Calculated properties

| crystal | space group | case | theory | remark | result |
|---|---|---|---|---|---|
| hydroxylated monoclinic ZrO2(-111), with 4.5 bridging OH per nm², carrying the product of O-H* + Ru(EtCp)2 → O-Ru(EtCp)* + EtCpH | - | H2 adsorbed, 1.33 nm² supercell | rev-vdW-DF2//r2SCAN+rVV10 | not checked against measurements; the precursor's own reaction is doubtful | molecular adsorption energy (negative if bound) -0.13 eV |
| one Sr atom on free-standing monolayer 1H-MoS2 with two neighbouring S vacancies in the upper face | - | where it lands from above | r2SCAN+rVV10 | this method missed its lab check | height above the sheet's mid-plane 2.77 Å |
| gaseous In(MeCp)Me2 | - | name: dimethyl(methylcyclopentadienyl)indium | ωB97M-V//ωB97X-D3(BJ) | - | change in the cation's energy on relaxing from the neutral's geometry -0.60 eV |
| ionizing electron–NiF(OH) collision in the gas phase that yields the NiF cation, a neutral OH fragment and 2 free electrons | - | - | r2SCAN-D4//ωB97X-D3(BJ) | not checked against measurements | thermochemical threshold energy at 0 K 13.51 eV |
| atomic N adlayer on Si-terminated Mo5Si3(110) | - | surface cell area 1.01 nm² | RPBE//rev-vdW-DF2 | not checked against measurements | mean formation energy per adsorbate (1.0 per nm², against N2(g)) -0.55 eV |
| Ga2O3 in the amorphous state | - | O atom (bonded to 3 Ga; 2.54 Å from the defect) at interstitial H (charge +1; as a hydroxyl; nearest metals Ga at 2.4 Å, Ga at 2.5 Å, Ga at 2.6 Å, Ga at 2.6 Å and Ga at 2.7 Å) | r²SCAN | such values missed their lab check; a learned potential made the glass | quadrupole coupling C_Q of ¹⁷O 4.55 MHz; field-gradient asymmetry η 0.68 |
| low-density a-InGaZnO4 (ρ = 4.75 g/cm³) | - | O atom (bonded to 1 In, 1 Ga and 2 Zn; 3.89 Å from the defect) at interstitial H (charge -1; as H on metal; nearest metals Ga at 1.6 Å, Ga at 3.3 Å, Zn at 3.5 Å, Zn at 3.5 Å and Ga at 3.6 Å) | r²SCAN | not checked against measurements; a learned potential made the glass; usually not the lowest form at this charge; includes a lasting rearrangement of the glass; without the cell's charged background, about 0.2 eV higher per unit of positive charge; with the core hole its sign may differ | initial-state O 1s binding-energy shift (relative to its element's mean in the defect-free film) 0.60 eV; initial-state O 1s binding-energy shift (relative to the same atom without the defect) -0.11 eV |
| Ru(0001) + 8.9 F nm⁻² (terrace) | - | etch step *RuF4 + *F → RuF5(g) (the Ru is an adatom, and takes F from the terrace), 1.01 nm² surface cell | rev-vdW-DF2//r2SCAN+rVV10 | not checked against measurements; its electronic state is in doubt | activation barrier (from the start of the path) 0.48 eV; reverse barrier (from the adsorbed products) 0.58 eV |
| quartz (SiO2) | P3221 | Ga dopant on a Si site, each chemical potential set to the energy per atom of the pure element | HSE06 | a lower state may be missing; not checked against measurements | formation energy with Fermi level in mid gap 3.97 eV; most stable charge with Fermi level in mid gap -1 e; formation energy with Fermi level at valence band top (charge +1) 6.30 eV; formation energy with Fermi level at valence band top (charge 0) 6.48 eV; formation energy with Fermi level at valence band top (charge -1) 7.88 eV |
| an extra W atom in amorphous Ta36Si14N50 | - | relaxed from the largest voids, mean over sites | PBEsol on r2SCAN geometries | not checked against measurements; a learned potential made the glass; the glass settled further at some sites | solution energy (against bulk W) 0.80 eV |
| H3PO4-promoted Si–N hydrolysis of the silicon nitride model cluster Si(NH2)(OH)2-N(SiH3)2 in water | - | 3 extra explicit H2O, [etchant] = 1 M, associative pathway | LC-ωPBE-D3(BJ)/SMD//B3LYP-D4 | this method missed its lab check | Gibbs energy of the fourth transition state relative to the separated reactants (Si-N breaks, 25 °C) 0.5 kJ/mol; Gibbs energy of the product complex relative to the separated reactants (25 °C) -34.7 kJ/mol |
| 4-layer stack of BN in Ab Ca Bc Cb stacking | - | stacking listed bottom to top, anions in uppercase | r2SCAN+rVV10 | - | lattice constant (fixed at the lone layer's) 2.498 Å |
| gas-phase reaction Ge(nBu)Cl3 → GeHCl3 + C4H8 | - | C4H8: 1-butene | ωB97M-V//PBE0-D3(BJ) | not checked against measurements | reaction enthalpy at 298 K 134.3 kJ/mol; Gibbs energy of reaction at 298 K and 1 bar 85 kJ/mol; Gibbs energy of reaction at 500 K and 1 bar 49 kJ/mol; Gibbs energy of reaction at 700 K and 1 bar 12 kJ/mol |
| HCOOH on wurtzite-type ZnO(10-10) bearing 3.0 singly coordinated OH, 3.0 bridging OH and 3.0 molecular H2O per nm² | - | coverage 0.75 per nm², reacted: split into CHO2 (on Zn) and H (on O), 1 O-H bond opened | r2SCAN+rVV10 | not checked against measurements; other products may be lower | reactive adsorption energy from the gas (negative if exothermic) -1.16 eV |
| GaN(10-10) with full NH2 coverage of the surface Ga sites and full H coverage of the surface N sites (one per site) | - | reaction NH2* + H2S → SH* + NH3 (surface group's replacement), 0.99 nm² surface cell | ωB97M-V//r2SCAN+rVV10 | not checked against measurements; a higher saddle may lie on the way; the saddle covers only a later part of the step | activation barrier (from the start of the path) 0.98 eV; transition-state energy (relative to the separated reactants) 0.41 eV; reverse barrier (from the adsorbed products) 1.26 eV |
| ionizing collision of an electron with a free ZrOF2 molecule producing ZrOF + F⁺ + 2e | - | - | r2SCAN-D4//ωB97X-D3(BJ) | not checked against measurements | thermochemical threshold energy at 0 K 23.98 eV |
| the I2 stacking fault on (0001) in a random wurtzite Ga0.25In0.75N alloy | - | without segregation | HSE06 on r2SCAN geometries | the same calculation in r2SCAN missed its lab check | fault energy 93.9 mJ/m² |
| diamond (C) | - | Si in an interstitial position, charge state -1, 1 unpaired electron, free-carrier scattering neglected, defect concentration 1 × 10²⁰ cm⁻³ | HSE06 (partly with r2SCAN force constants) + T-matrix and Boltzmann transport | the same calculation in r2SCAN missed its lab check on dopants that give free carriers; leaves out scattering by the defect's spin or reorientation; from a small supercell, whose images affect the defect strongly | lattice thermal conductivity at 300 K (free paths limited by boundaries to 20 nm) 58.7 W/(m K); lattice thermal conductivity at 300 K (free paths limited by boundaries to 100 nm) 146 W/(m K); lattice thermal conductivity at 300 K (free paths limited by boundaries to 1000 nm) 277 W/(m K) |
| gaseous OEt⁻ | - | singlet, anion of: ethoxyl radical | ωB97X-D3(BJ) | - | shortest C-H bond length 1.097 Å; longest C-H bond length 1.134 Å; C-C distance 1.554 Å; C-O bond length 1.337 Å |
| ZrSi2 (011) surface | Cmcm | outer planes as cut: Zr/Si/Si/Zr at depths of 0.0/0.2/0.6/0.8 Å, axes: 3.7 × 14.8 × 3.7 Å | rev-vdW-DF2 | not checked against measurements | surface energy (at mid-range chemical potentials) 1.98 J/m2; surface energy (Si-poor limit) 1.96 J/m2; surface energy (Si-rich limit) 1.99 J/m2 |
| reaction Ni(CH2CHCH2)(Cp)* → Ni(CH2CHCH2)* + (Cp)* on Al/Ni-terminated NiAl(110) precovered with 12.8 Al per nm² | - | surface cell area 0.94 nm² | harmonic transition-state theory on rev-vdW-DF2 | this method missed its lab check on clean surfaces' barriers; DFT didn't follow the whole path | log10 of the forward rate constant in s⁻¹ (200 °C) 8.0; log10 of the forward rate constant in s⁻¹ (300 °C) 8.9; log10 of the forward rate constant in s⁻¹ (400 °C) 9.5; log10 of the reaction probability per collision from the gas (300 °C) -2.1 |
| first transition state in the aqueous cleavage of the Si-Si bond of Si(OSiH3)(SiH3)(OH)-SiH3 (a cluster model of silicon with oxygen) by OH⁻ | - | 3 further explicit waters, etchant at 1 mol/L, associative path; at this point: Si-O forms and H transfer | B3LYP-D4/C-PCM | - | Si-Si distance (bond to the leaving group) 2.352 Å; magnitude of the imaginary frequency 754 cm-1; Si-O distance (forming bond) 2.796 Å; angle between the forming bond and the bond to the leaving group 73 degrees |
| splitting of Ti(HF)(NH)F3* into Ti(NH)F3* + HF* on the mixed nitrogen/titanium-terminated TiN(100) surface | - | - | rev-vdW-DF2 | freeing the products takes more than this barrier; a reactant or product has no intact minimum | Ti-F distance in the transition state (breaking bond) 3.49 Å; magnitude of the transition state's imaginary frequency (rigid slab) 39 cm-1; net Bader charge on the adsorbate in the transition state -1.17 e; zero-point correction to the forward barrier 0.00 eV |
| amorphous In-Ga mixed oxide with a molar In-to-Ga ratio of 1:1 | - | In atom (bonded to 4 O; to 6 O without the defect; 2.63 Å from the defect) at an O vacancy (charge 0; the missing O was bonded to 1 In and 2 Ga; nearest metals Ga at 1.4 Å, Ga at 1.6 Å, In at 2.6 Å, In at 3.8 Å and In at 3.9 Å) | LAK on r2SCAN geometries | such values missed their lab check, which had only other elements; a learned potential made the glass | quadrupole coupling C_Q of ¹¹⁵In -425 MHz |